Relaxed structures from a DFT study of an O vacancy near the interface of amorphous La2O3 on amorphous HfO2

They can include metastable forms and reference structures, such as a clean host or a free molecule. Learned potentials proposed many of the starting structures, and made any amorphous part.

A periodic cell (Hf40La36O133, charge +2), relaxed in r2SCAN:
209
Lattice="11 0 0 0 11 0 0 0 24.8596" pbc="T T T"
La 1.974 9.172 0.089
La 1.216 4.697 0.329
O 4.412 6.176 0.274
Hf 9.67 7.122 0.343
O 8.274 2.176 0.362
O 0.593 7.355 0.847
La 7.602 10.555 0.913
O 0.706 10.823 0.888
La 4.355 1.959 1.092
O 0.314 3.018 1.51
La 7.58 4.37 1.456
O 8.885 8.525 1.458
O 5.906 8.589 1.57
O 9.514 5.629 1.713
O 2.885 8.555 2.064
O 5.997 0.62 2.257
O 3.672 3.816 2.347
La 4.015 6.027 2.816
La 0.738 0.797 2.978
O 6.359 5.727 3.038
O 3.227 0.835 3.159
La 4.549 9.8 3.223
La 0.754 7.979 3.295
O 9.466 0.151 3.425
La 7.689 7.72 3.415
O 8.142 3.49 3.54
La 10.592 4.283 3.67
O 1.561 5.897 3.76
La 7.547 1.25 4.005
La 3.434 2.794 4.521
O 9.724 7.831 4.486
O 6.606 9.441 4.517
O 1.054 10.02 4.512
O 0.958 2.585 4.563
O 4.256 4.958 5.016
O 3.864 8.218 4.993
La 6.577 4.542 5.249
O 5.75 2.282 5.285
La 9.839 10.074 5.677
O 7.302 6.684 5.796
O 10.016 4.368 5.866
O 8.465 0.917 6.212
La 2.624 10.538 6.221
La 2.595 6.416 6.273
La 5.664 8.267 6.519
La 9.567 6.533 6.638
O 0.638 7.607 6.572
O 2.805 1.952 6.767
La 0.46 2.67 6.912
O 5.044 10.508 7.115
O 0.499 10.928 7.239
La 6.552 1.24 7.396
O 1.694 4.563 7.656
O 9.084 8.801 7.688
O 4.329 5.905 7.844
O 3.008 8.816 7.83
O 6.46 3.558 7.963
La 3.925 3.532 8.223
La 0.649 8.863 8.514
O 9.602 5.762 8.941
O 5.857 8.19 9.093
O 0.351 2.498 9.433
La 4.305 10.06 9.361
O 7.413 0.205 9.554
O 4.494 1.441 9.578
La 7.731 4.611 9.604
La 8.002 8.913 9.66
La 0.71 5.058 9.868
La 4.075 6.696 9.932
La 9.784 0.84 10.048
O 1.778 7.173 10
O 2.01 10.462 10.031
O 2.937 4.093 10.342
O 10.223 9.468 10.435
La 2.11 1.538 10.766
O 8.548 2.717 10.794
O 5.893 4.093 11.192
La 6.209 1.766 11.26
O 3.932 8.669 11.552
O 7.926 5.956 11.686
La 1.348 8.879 11.752
O 10.875 1.198 12.172
O 4.522 5.965 12.313
O 10.837 7.059 12.295
O 7.86 9.916 12.292
O 3.9 1.669 12.364
O 0.943 4.594 12.386
La 3.279 4 12.709
Hf 6.472 5.193 12.844
La 9.75 3.209 12.874
La 8.774 7.755 12.947
O 2.015 10.819 13.198
O 7.322 3.317 13.343
Hf 4.269 7.749 13.296
O 2.259 7.469 13.533
O 6.169 0.834 13.614
O 6.31 7.322 13.602
Hf 0.764 6.143 13.781
Hf 3.857 0.413 13.99
Hf 7.988 10.816 14.01
Hf 0.35 0.513 14.149
O 9.965 9.792 14.2
O 9.383 1.361 14.396
O 5.274 4.407 14.445
O 4.429 9.493 14.387
O 1.122 2.309 14.557
O 10.566 4.567 14.682
O 7.869 5.823 14.724
O 2.4 5.014 14.828
Hf 6.339 2.524 14.944
O 10.285 7.198 14.943
O 4.22 2.027 15.05
O 7.631 9.161 15.293
O 4.488 7.083 15.418
Hf 6.58 7.161 15.685
O 7.425 0.873 15.84
Hf 1.112 3.728 15.946
O 2.692 10.899 15.866
O 8.101 3.382 16.086
Hf 4.138 4.894 16.091
Hf 9.345 5.435 16.083
Hf 9.706 8.836 16.082
O 10.974 0.149 16.222
Hf 3.953 9.129 16.381
O 5.092 0.026 16.474
Hf 9.279 1.467 16.791
O 2.901 3.432 16.82
O 0.374 5.689 16.832
O 5.455 3.081 16.864
O 8.55 7.249 16.872
O 10.67 2.957 17.149
Hf 6.796 10.315 17.125
Hf 3.783 1.557 17.172
O 5.941 5.617 17.153
O 2.238 8.398 17.15
O 5.79 8.494 17.158
O 8.821 10.397 17.41
Hf 1.445 10.381 17.533
O 3.336 6.047 17.576
O 10.866 8.915 17.697
Hf 7.096 3.727 17.884
O 1.867 1.401 18.033
O 8.753 4.96 18.025
O 7.86 1.848 18.243
Hf 1.416 6.615 18.259
O 3.481 10.331 18.252
Hf 4.81 6.27 18.936
O 10.094 1.056 18.968
O 1.42 4.521 18.961
O 6.248 10.338 19.029
O 4.631 1.698 19.125
Hf 0.586 2.65 19.143
O 8.469 8.477 19.195
Hf 8.88 6.493 19.277
Hf 9.84 10.004 19.306
O 6.819 6.506 19.625
O 10.856 6.951 19.621
O 0.902 10.327 19.55
O 4.457 4.559 19.788
O 7.047 3.476 19.88
O 2.724 6.645 20.037
O 4.768 7.968 20.044
Hf 4.45 10.796 19.954
Hf 6.677 8.607 20.159
O 9.95 3.277 20.3
Hf 8.43 1.87 20.359
O 1.722 2.619 20.814
Hf 5.263 2.859 20.778
Hf 2.433 4.69 20.796
O 8.519 10.769 20.766
O 3.138 9.656 21.14
O 10.336 9.091 21.225
O 9.061 5.848 21.278
O 5.729 9.94 21.411
O 0.641 5.205 21.474
Hf 1.21 9.945 21.463
O 4.127 1.064 21.644
O 6.712 1.685 21.618
Hf 3.621 7.658 21.834
O 7.585 7.934 21.787
Hf 10.841 7.022 21.95
O 3.727 3.514 21.997
Hf 10.12 4.031 22.275
O 6.115 4.242 22.303
O 9.089 2.195 22.409
O 1.543 8.121 22.42
O 2.994 5.855 22.549
Hf 7.351 5.939 22.512
Hf 8.578 9.566 22.535
O 1.079 0.446 22.666
O 5.386 6.7 22.669
Hf 2.479 2.021 22.796
Hf 4.997 10.716 23.125
O 0.65 3.129 23.355
O 8.4 4.394 23.423
O 9.714 8.088 23.372
Hf 7.257 2.566 23.493
Hf 4.502 4.775 23.604
O 10.617 5.744 23.644
O 4.111 8.825 23.637
O 6.709 9.434 23.824
O 9.079 10.738 23.963
O 3.357 0.587 24.111
O 6.059 0.989 24.194
O 3.074 3.397 24.348
O 7.421 6.628 24.452
La 10.483 1.434 24.572
Hf 5.687 7.756 24.646
O 5.848 3.636 24.763

A periodic cell (Hf40La36O133, charge +1, net moment 1 μB), relaxed in r2SCAN:
209
Lattice="11 0 0 0 11 0 0 0 24.8596" pbc="T T T"
La 1.978 9.173 0.083
La 1.217 4.708 0.306
O 4.425 6.173 0.281
Hf 9.671 7.123 0.336
O 8.282 2.178 0.357
O 0.596 7.359 0.845
La 7.608 10.555 0.906
O 0.715 10.827 0.882
La 4.369 1.955 1.09
O 0.325 3.027 1.503
La 7.587 4.362 1.463
O 8.886 8.527 1.452
O 5.914 8.581 1.571
O 9.515 5.631 1.71
O 2.895 8.559 2.057
O 6.011 0.613 2.256
O 3.725 3.806 2.362
La 4.039 6.018 2.826
La 0.758 0.796 2.976
O 6.379 5.725 3.046
O 3.246 0.835 3.151
La 4.563 9.793 3.222
La 0.779 7.973 3.3
O 9.492 0.151 3.432
La 7.705 7.716 3.417
O 8.157 3.477 3.542
La 10.606 4.279 3.671
O 1.582 5.888 3.753
La 7.56 1.234 4.014
La 3.456 2.788 4.53
O 9.742 7.833 4.481
O 6.623 9.437 4.512
O 1.091 10.016 4.497
O 0.974 2.585 4.557
O 4.277 4.954 5.031
O 3.889 8.214 4.994
O 5.766 2.265 5.28
La 6.598 4.526 5.276
La 9.87 10.073 5.683
O 7.323 6.677 5.809
O 10.027 4.37 5.867
O 8.483 0.913 6.216
La 2.66 10.521 6.224
La 2.618 6.415 6.294
La 5.689 8.263 6.537
La 9.598 6.546 6.639
O 0.669 7.631 6.556
O 2.822 1.948 6.767
La 0.474 2.657 6.918
O 5.085 10.499 7.125
O 0.55 10.918 7.207
La 6.575 1.248 7.42
O 1.695 4.564 7.654
O 9.111 8.805 7.683
O 3.054 8.796 7.836
O 6.464 3.58 7.904
O 4.34 5.896 7.867
La 3.93 3.526 8.243
La 0.677 8.879 8.521
O 9.603 5.836 8.95
O 5.897 8.164 9.111
O 0.358 2.48 9.409
La 4.357 10.055 9.385
O 4.527 1.438 9.549
O 7.42 0.203 9.575
La 7.683 4.713 9.572
La 8.046 8.905 9.69
La 0.686 5.042 9.881
La 4.061 6.69 9.954
O 1.765 7.157 10
O 2.068 10.432 10.022
La 9.732 0.896 10.126
O 2.903 4.055 10.349
O 10.254 9.547 10.407
La 2.111 1.523 10.738
O 8.551 2.88 10.692
O 5.856 4.141 11.144
La 6.242 1.809 11.281
O 3.934 8.647 11.561
O 7.925 5.909 11.737
La 1.334 8.885 11.761
O 10.93 1.256 12.201
O 3.883 1.669 12.348
O 4.455 5.943 12.332
O 10.816 7.097 12.317
O 7.786 9.718 12.299
O 0.929 4.625 12.386
La 3.217 3.965 12.74
Hf 6.411 5.18 12.829
La 9.655 3.223 12.869
La 8.714 7.718 13.041
O 2.03 10.792 13.196
O 7.247 3.294 13.322
Hf 4.247 7.735 13.313
O 6.095 0.796 13.601
O 6.27 7.254 13.623
O 2.238 7.488 13.553
Hf 0.744 6.161 13.785
Hf 8.068 10.973 13.781
Hf 3.883 0.402 13.972
Hf 0.406 0.562 14.166
O 9.908 9.862 14.183
O 4.419 9.472 14.403
O 9.514 1.478 14.495
O 5.254 4.393 14.459
O 1.264 2.313 14.565
O 10.574 4.561 14.686
O 2.397 5.034 14.845
O 7.883 5.832 14.783
Hf 6.304 2.49 14.948
O 4.205 2.017 15.047
O 10.295 7.221 14.976
O 4.475 7.072 15.44
O 7.633 9.012 15.396
O 7.476 0.813 15.73
Hf 6.57 7.145 15.714
Hf 1.127 3.73 15.945
O 2.703 10.894 15.875
O 8.075 3.361 16.065
Hf 4.133 4.901 16.101
Hf 9.363 5.412 16.116
Hf 9.697 8.869 16.076
O 10.994 0.117 16.219
Hf 3.952 9.117 16.392
O 5.114 0.028 16.471
Hf 9.285 1.458 16.732
O 2.909 3.437 16.837
O 0.389 5.679 16.847
O 5.452 3.047 16.859
O 8.648 7.194 16.991
O 10.679 2.945 17.138
Hf 6.82 10.269 17.054
Hf 3.78 1.544 17.163
O 5.938 5.593 17.175
O 2.233 8.39 17.159
O 5.756 8.459 17.204
O 8.828 10.421 17.414
Hf 1.45 10.369 17.539
O 3.341 6.049 17.597
O 10.859 8.933 17.711
Hf 7.096 3.697 17.874
O 1.867 1.396 18.034
O 8.761 4.899 18.042
O 7.872 1.835 18.212
Hf 1.422 6.614 18.267
O 3.489 10.326 18.251
Hf 4.826 6.272 18.942
O 10.105 1.063 19.01
O 1.426 4.521 18.971
O 6.257 10.328 18.989
O 4.631 1.698 19.124
Hf 0.587 2.647 19.141
Hf 8.886 6.515 19.203
O 8.476 8.503 19.203
Hf 9.85 10.018 19.308
O 6.84 6.516 19.618
O 10.859 6.954 19.623
O 0.92 10.326 19.555
O 4.464 4.565 19.801
O 7.046 3.455 19.872
Hf 4.472 10.798 19.938
O 2.723 6.649 20.054
O 4.78 7.96 20.064
Hf 6.686 8.622 20.145
Hf 8.439 1.869 20.343
O 9.954 3.286 20.298
O 1.727 2.618 20.815
Hf 5.266 2.854 20.778
Hf 2.437 4.69 20.8
O 8.514 10.773 20.77
O 3.157 9.66 21.146
O 10.343 9.104 21.226
O 9.065 5.86 21.267
O 5.75 9.961 21.4
O 0.648 5.211 21.479
Hf 1.225 9.946 21.463
O 4.132 1.067 21.641
O 6.716 1.685 21.62
Hf 3.62 7.653 21.834
O 7.579 7.947 21.79
Hf 10.828 7.026 21.929
O 3.732 3.515 22.002
Hf 10.118 4.038 22.263
O 6.121 4.242 22.298
O 9.095 2.196 22.403
O 1.545 8.12 22.416
Hf 7.36 5.945 22.494
Hf 8.582 9.571 22.527
O 2.995 5.851 22.566
O 1.087 0.447 22.669
O 5.388 6.694 22.672
Hf 2.486 2.022 22.796
Hf 5.003 10.717 23.116
O 0.654 3.134 23.348
O 8.403 4.397 23.412
O 9.719 8.092 23.367
Hf 7.264 2.569 23.483
Hf 4.513 4.776 23.603
O 10.616 5.748 23.642
O 4.119 8.824 23.636
O 6.709 9.439 23.825
O 9.084 10.741 23.96
O 3.364 0.585 24.109
O 6.063 0.99 24.19
O 3.081 3.396 24.354
O 7.432 6.632 24.441
La 10.489 1.44 24.566
Hf 5.696 7.754 24.642
O 5.858 3.636 24.761

A periodic cell (Hf40La36O133, charge -2), relaxed in r2SCAN:
209
Lattice="11 0 0 0 11 0 0 0 24.8596" pbc="T T T"
La 1.993 9.152 0.076
La 1.233 4.703 0.281
O 4.468 6.149 0.302
Hf 9.677 7.106 0.336
O 8.307 2.16 0.367
O 0.604 7.344 0.858
La 7.633 10.55 0.915
O 0.729 10.807 0.883
La 4.38 1.94 1.09
O 0.336 3.023 1.498
La 7.595 4.338 1.472
O 8.892 8.513 1.46
O 5.926 8.554 1.589
O 9.504 5.63 1.738
O 2.906 8.536 2.057
O 6.012 0.59 2.261
O 3.744 3.792 2.375
La 4.05 6.004 2.845
La 0.754 0.784 2.976
O 6.385 5.707 3.051
O 3.246 0.825 3.155
La 4.567 9.775 3.225
La 0.782 7.955 3.306
O 9.486 0.143 3.419
La 7.705 7.695 3.422
O 8.154 3.445 3.546
La 10.601 4.266 3.684
O 1.577 5.868 3.762
La 7.543 1.205 4.038
La 3.444 2.78 4.544
O 9.742 7.824 4.478
O 6.628 9.428 4.503
O 1.103 9.998 4.473
O 0.958 2.57 4.555
O 4.275 4.942 5.042
O 3.901 8.191 4.984
O 5.746 2.241 5.267
La 6.596 4.497 5.314
La 9.87 10.06 5.695
O 7.319 6.662 5.825
O 9.991 4.366 5.869
O 8.461 0.896 6.221
La 2.667 10.505 6.229
La 2.607 6.416 6.335
O 0.669 7.657 6.548
La 5.682 8.251 6.567
La 9.603 6.555 6.659
O 2.809 1.937 6.764
La 0.453 2.637 6.952
O 5.096 10.492 7.119
O 0.563 10.908 7.161
La 6.561 1.253 7.47
O 1.663 4.558 7.625
O 9.105 8.809 7.655
O 6.434 3.607 7.818
O 3.071 8.785 7.824
O 4.332 5.889 7.875
La 3.89 3.526 8.269
La 0.667 8.905 8.548
O 9.557 5.915 8.967
O 5.894 8.14 9.097
O 0.335 2.461 9.382
La 4.362 10.062 9.419
O 4.561 1.453 9.502
La 7.58 4.804 9.54
O 7.363 0.174 9.592
La 8.036 8.902 9.723
La 0.614 5.043 9.948
O 1.721 7.118 9.939
La 4.015 6.685 9.985
O 2.078 10.413 9.989
La 9.626 0.943 10.276
O 2.854 4.13 10.323
O 10.233 9.576 10.386
O 8.511 3.031 10.538
La 2.04 1.495 10.775
O 5.783 4.199 11.113
La 6.214 1.863 11.336
O 3.929 8.638 11.537
O 7.949 5.778 11.784
La 1.315 8.846 11.806
O 0.011 1.431 12.146
O 7.614 9.421 12.247
O 3.851 1.771 12.307
O 4.433 5.997 12.335
O 10.843 6.996 12.296
O 0.906 4.588 12.427
O 8.43 1.106 12.461
La 3.183 4.016 12.715
La 9.486 3.33 12.856
Hf 6.341 5.212 12.862
O 1.996 10.767 13.027
La 8.734 7.581 13.063
O 7.111 3.318 13.298
Hf 4.274 7.804 13.348
O 5.918 0.807 13.597
O 6.256 7.237 13.648
O 2.28 7.427 13.559
Hf 7.777 10.76 13.705
Hf 0.737 6.183 13.861
Hf 0.266 0.48 13.971
Hf 3.662 0.547 13.977
O 1.808 1.964 14.373
O 4.336 9.598 14.353
O 5.197 4.461 14.51
O 10.27 2.129 14.747
O 10.613 4.621 14.726
O 7.891 5.797 14.72
Hf 6.261 2.468 14.948
O 2.306 4.898 14.89
O 10.255 7.267 14.979
O 4.255 2.068 15.128
O 7.73 9.065 15.304
O 4.48 7.215 15.471
O 7.495 0.9 15.625
Hf 1.028 3.308 15.599
Hf 6.602 7.082 15.77
Hf 9.847 9.182 15.843
O 8.066 3.398 16.012
O 2.809 10.909 15.96
O 0.135 0.039 16.122
Hf 9.345 5.414 16.148
Hf 4.018 4.731 16.163
Hf 4.043 9.142 16.37
O 5.227 0.059 16.544
Hf 9.365 1.384 16.472
O 2.737 3.281 16.82
O 5.414 3.058 16.944
O 0.176 5.869 17.024
O 8.411 7.045 17.013
Hf 6.925 10.285 17.069
Hf 3.79 1.495 17.209
O 10.808 2.843 17.184
O 5.893 5.576 17.177
O 2.331 8.364 17.167
O 5.874 8.5 17.186
O 8.93 10.5 17.396
Hf 1.512 10.287 17.53
O 3.326 5.967 17.614
O 10.875 8.951 17.629
Hf 7.172 3.591 17.863
O 8.795 4.804 18.082
O 1.906 1.271 18.173
O 8.051 1.808 18.18
Hf 1.41 6.618 18.282
O 3.57 10.275 18.281
Hf 4.862 6.241 18.92
O 1.447 4.557 19.033
O 6.315 10.334 19.004
Hf 0.627 2.639 19.107
Hf 8.907 6.506 19.112
O 8.498 8.499 19.144
O 4.662 1.669 19.166
O 10.244 0.976 19.333
Hf 9.928 9.949 19.287
O 1.011 10.098 19.538
O 6.89 6.497 19.638
O 10.858 7.015 19.691
O 4.503 4.558 19.83
O 7.078 3.368 19.871
Hf 4.52 10.764 19.949
O 4.835 7.955 20.037
O 2.776 6.657 20.106
Hf 6.745 8.621 20.139
Hf 8.515 1.806 20.338
O 9.986 3.292 20.302
O 1.775 2.635 20.84
Hf 5.306 2.825 20.786
Hf 2.465 4.688 20.818
O 8.463 10.683 20.762
O 3.209 9.648 21.204
O 9.093 5.833 21.273
O 10.358 9.135 21.272
O 5.778 9.922 21.427
O 0.686 5.228 21.527
Hf 1.259 9.926 21.469
O 4.158 1.049 21.667
O 6.744 1.652 21.656
Hf 3.655 7.635 21.814
O 7.624 7.929 21.794
Hf 10.822 7.028 21.917
O 3.781 3.508 22.023
Hf 10.137 4.029 22.238
O 6.16 4.229 22.303
O 9.136 2.167 22.412
O 1.565 8.109 22.422
Hf 7.396 5.926 22.479
Hf 8.592 9.57 22.526
O 3.026 5.847 22.614
O 1.118 0.445 22.667
O 5.422 6.683 22.675
Hf 2.512 2.017 22.783
Hf 5.017 10.695 23.128
O 0.678 3.13 23.352
O 8.426 4.368 23.408
O 9.74 8.092 23.387
Hf 7.293 2.547 23.48
Hf 4.546 4.765 23.602
O 10.613 5.736 23.67
O 4.146 8.805 23.675
O 6.733 9.419 23.848
O 9.097 10.741 23.971
O 3.38 0.563 24.132
O 6.08 0.968 24.211
O 3.104 3.385 24.363
O 7.463 6.609 24.442
La 10.514 1.433 24.551
Hf 5.722 7.735 24.649
O 5.881 3.61 24.768

A periodic cell (Hf40La36O133, charge -1, net moment 1 μB), relaxed in r2SCAN:
209
Lattice="11 0 0 0 11 0 0 0 24.8596" pbc="T T T"
La 1.994 9.153 0.084
La 1.237 4.704 0.295
O 4.466 6.157 0.297
Hf 9.679 7.11 0.338
O 8.31 2.168 0.358
O 0.607 7.344 0.858
La 7.638 10.553 0.917
O 0.731 10.814 0.878
La 4.382 1.945 1.091
O 0.338 3.025 1.497
La 7.597 4.343 1.472
O 8.895 8.517 1.458
O 5.93 8.563 1.586
O 9.508 5.632 1.735
O 2.909 8.535 2.057
O 6.015 0.596 2.254
O 3.735 3.797 2.369
La 4.051 6.008 2.845
La 0.753 0.784 2.973
O 6.385 5.71 3.052
O 3.248 0.827 3.151
La 4.569 9.779 3.222
La 0.785 7.952 3.309
O 9.481 0.143 3.408
La 7.707 7.697 3.421
O 8.153 3.45 3.547
La 10.599 4.265 3.687
O 1.577 5.864 3.766
La 7.544 1.211 4.035
La 3.441 2.782 4.538
O 9.743 7.821 4.48
O 6.625 9.426 4.505
O 1.1 9.998 4.473
O 0.955 2.567 4.557
O 4.276 4.939 5.041
O 3.896 8.187 4.979
O 5.747 2.243 5.274
La 6.596 4.5 5.31
La 9.871 10.061 5.683
O 7.32 6.663 5.822
O 9.991 4.361 5.874
O 8.471 0.899 6.217
La 2.669 10.508 6.221
La 2.603 6.406 6.326
O 0.669 7.644 6.549
La 5.678 8.248 6.553
La 9.6 6.549 6.657
O 2.805 1.936 6.763
La 0.445 2.63 6.947
O 5.101 10.489 7.122
O 0.566 10.904 7.162
La 6.571 1.248 7.462
O 1.652 4.553 7.638
O 9.119 8.809 7.648
O 6.439 3.599 7.84
O 3.068 8.788 7.82
O 4.326 5.879 7.872
La 3.894 3.515 8.253
La 0.669 8.902 8.533
O 9.544 5.918 8.98
O 5.895 8.124 9.099
O 0.32 2.454 9.394
La 4.367 10.055 9.408
O 4.553 1.444 9.509
O 7.362 0.157 9.591
La 7.592 4.778 9.554
La 8.042 8.885 9.692
La 0.622 5.035 9.932
O 1.735 7.116 9.946
La 4.027 6.675 9.974
O 2.079 10.408 9.997
La 9.627 0.918 10.281
O 2.858 4.093 10.321
O 10.238 9.559 10.396
O 8.49 2.99 10.554
La 2.041 1.498 10.751
O 5.783 4.176 11.141
La 6.208 1.842 11.324
O 3.929 8.629 11.54
O 7.996 5.689 11.846
La 1.333 8.832 11.776
O 0.004 1.415 12.183
O 7.592 9.367 12.231
O 3.843 1.729 12.31
O 4.436 5.981 12.338
O 10.855 7.003 12.29
O 8.404 1.053 12.45
O 0.929 4.586 12.415
La 3.203 3.988 12.702
La 9.468 3.283 12.874
Hf 6.34 5.176 12.88
La 8.743 7.538 13.052
O 1.985 10.735 13.074
O 7.108 3.274 13.332
Hf 4.274 7.787 13.34
O 5.914 0.765 13.619
O 6.264 7.211 13.647
O 2.282 7.431 13.561
Hf 7.732 10.701 13.665
Hf 0.764 6.151 13.83
Hf 0.296 0.488 14.004
Hf 3.675 0.524 13.985
O 1.785 1.969 14.396
O 4.347 9.578 14.362
O 5.21 4.446 14.516
O 10.604 4.6 14.702
O 10.215 2.062 14.809
O 7.9 5.804 14.774
O 2.318 4.894 14.868
Hf 6.28 2.423 14.981
O 10.286 7.254 14.958
O 4.25 2.066 15.115
O 7.678 9.046 15.316
O 4.489 7.202 15.472
O 7.593 0.854 15.602
Hf 1.032 3.334 15.61
Hf 6.6 7.105 15.758
Hf 9.79 9.039 15.953
O 2.787 10.899 15.952
O 8.055 3.373 16.052
O 0.062 10.971 16.121
Hf 4.027 4.747 16.151
Hf 9.39 5.437 16.155
Hf 4.029 9.14 16.373
O 5.225 0.096 16.52
Hf 9.373 1.433 16.642
O 2.737 3.308 16.814
O 5.395 3.073 16.937
O 0.251 5.847 16.968
O 8.552 7.162 16.986
Hf 6.9 10.296 17.069
Hf 3.777 1.51 17.203
O 10.78 2.928 17.186
O 5.923 5.587 17.182
O 2.322 8.376 17.175
O 5.854 8.504 17.201
O 8.896 10.46 17.408
Hf 1.494 10.297 17.535
O 3.341 5.985 17.605
O 10.88 8.922 17.689
Hf 7.124 3.671 17.859
O 1.878 1.298 18.114
O 8.778 4.868 18.064
O 7.939 1.821 18.175
Hf 1.423 6.617 18.279
O 3.558 10.305 18.273
Hf 4.854 6.261 18.926
O 1.458 4.565 19.025
O 6.313 10.342 19.007
O 10.175 1.035 19.09
Hf 0.643 2.666 19.106
Hf 8.921 6.534 19.148
O 4.645 1.686 19.16
O 8.504 8.517 19.186
Hf 9.907 9.994 19.301
O 6.883 6.517 19.621
O 0.979 10.216 19.556
O 10.875 6.994 19.687
O 4.507 4.568 19.82
O 7.08 3.416 19.866
Hf 4.518 10.783 19.95
O 4.822 7.968 20.044
O 2.781 6.657 20.098
Hf 6.728 8.621 20.141
Hf 8.494 1.849 20.318
O 10.001 3.28 20.296
O 1.779 2.634 20.826
Hf 5.304 2.843 20.782
Hf 2.47 4.697 20.822
O 8.53 10.755 20.769
O 3.206 9.657 21.19
O 9.092 5.844 21.268
O 10.365 9.127 21.261
O 5.791 9.943 21.422
O 0.685 5.224 21.518
Hf 1.261 9.934 21.474
O 6.752 1.674 21.628
O 4.165 1.059 21.665
Hf 3.654 7.642 21.825
O 7.619 7.941 21.792
Hf 10.834 7.03 21.926
O 3.779 3.515 22.018
Hf 10.142 4.036 22.249
O 6.16 4.238 22.303
O 9.131 2.187 22.402
O 1.57 8.112 22.424
Hf 7.396 5.937 22.486
Hf 8.601 9.577 22.525
O 3.025 5.852 22.608
O 1.116 0.451 22.663
O 5.421 6.69 22.673
Hf 2.517 2.021 22.786
Hf 5.022 10.701 23.128
O 0.681 3.134 23.349
O 8.429 4.383 23.412
O 9.738 8.096 23.383
Hf 7.296 2.557 23.475
Hf 4.547 4.77 23.608
O 10.62 5.742 23.663
O 4.146 8.812 23.666
O 6.735 9.427 23.845
O 9.102 10.744 23.966
O 3.382 0.572 24.125
O 6.086 0.98 24.195
O 3.106 3.39 24.359
O 7.462 6.619 24.443
La 10.515 1.439 24.554
Hf 5.724 7.744 24.65
O 5.883 3.618 24.766
